At the r2SCAN meta-GGA level, an O atom (bonded to 3 In and 1 Zn; 2.97 Å from the defect) at an O vacancy holding one H (charge +1; as H on metal; the missing O was bonded to 2 In and 1 Ga; nearest metals Ga at 1.7 Å, In at 2.2 Å, In at 2.3 Å, Zn at 2.7 Å and Zn at 3.5 Å) in amorphous In-Ga-Zn oxide (In:Ga:Zn = 4:2:3) (remark: such values missed their lab check; a learned potential made the glass) shows a C_Q(¹⁷O) of -2.51 MHz and an electric field gradient asymmetry parameter of 0.81. At the HSE06 on r2SCAN geometries level, a Ga atom (bonded to 4 O; 3.73 Å from the defect) at an O vacancy holding one H (charge +1; as H on metal; the missing O was bonded to 2 Ga and 1 Zn; nearest metals Ga at 1.8 Å, Zn at 1.9 Å, Zn at 2.5 Å, Ga at 3.2 Å and Zn at 3.6 Å) in amorphous gallium zinc oxide with an atomic Ga:Zn ratio of 1:2 (remark: such values missed their lab check; a learned potential made the glass; includes a lasting rearrangement of the glass) shows a ⁷¹Ga quadrupolar coupling constant C_Q of 12.1 MHz. At the scalar-relativistic PBE0 level, the isolated neutral Al–La diatomic system (energies in the center-of-mass system, classical scattering by the repulsive branch of the lowest state identified) (remark: not checked against measurements) shows a momentum-transport cross section for collisions at 100 eV of 4.50 Å², a momentum-transport cross section for collisions at 300 eV of 2.49 Å², a momentum-transport cross section for collisions at 1000 eV of 1.23 Å² and a momentum-transport cross section for collisions at 3000 eV of 0.582 Å². According to DFT-LDA, Ruddlesden-Popper Sr3Zr2O7 (stress-free, space group Cmc21, the ideal Ruddlesden-Popper cell's axes a ≤ b) (remark: the same calculation in PBEsol on the r2SCAN+rVV10 structure missed its lab check) has an optical dielectric constant ε_opt (E ∥ a) of 4.39, a high-frequency relative permittivity ε∞ in the b direction of 4.39 and an optical-frequency dielectric constant for E ∥ c of 4.33. According to r2SCAN ΔSCF on r2SCAN+rVV10 geometries, a Hf atom (in C6H18HfN3O3; bonded to 3 N and O, and to 2 O of the surface) of the adsorbed product of the step O-Hf(NMe2)3* + O3 → O-Hf(NMe2)2(NMeCH2-OOOH)* (earlier: Hf(NMe2)4 binds at O-H and loses NMe2 as HNMe2) on hydroxylated monoclinic HfO₂(-111) surface (2.3 terminal OH/nm², 2.3 bridging OH/nm²) (adsorbed at an areal density of 0.76/nm²) (remark: its lab check passed, but had no case like this; its calibration, in a metal, may not carry over; the product may have lower forms; less sure for a transition metal in a compound) has an EB(Hf 4f7/2) (adsorbate-free surface E_vac = 0, calibrated to one experimental line) of 20.61 eV. According to ωB97M-V without VV10//ωB97X-D3(BJ), gaseous AlMe(OH)2 (name: dihydroxo(methyl)aluminium) has a dipole moment of 1.46 D. According to r2SCAN+rVV10, single Al atom on freestanding monolayer 1H-WSe₂ with one W and its six coordinating Se atoms removed (at the relaxed adatom position) (remark: this method missed its lab check) has an absolute out-of-plane displacement from the sheet mid-plane of 0.00 angstrom. At the transition-state theory on optB88-vdW//r2SCAN+rVV10 level, isopropanol adsorbed on methylated amorphous SiO2 (a model of SiOCH), with 2.8 Si-CH3 and 1.4 OH per nm² (1.45 nm² cell) (remark: not checked against measurements; one patch of a glass that a learned potential made; the slab may have a lower form) shows an Arrhenius desorption activation energy of the intact molecule at 250 °C of 0.85 eV, a log10 of the molecular desorption rate constant in s⁻¹ at 150 °C of 6.9, a log10 of the molecular desorption rate constant in s⁻¹ at 250 °C of 8.8, a log10 of the molecular desorption rate constant in s⁻¹ at 350 °C of 10.1 and a log10 of the molecular desorption rate constant in s⁻¹ at 450 °C of 11.1.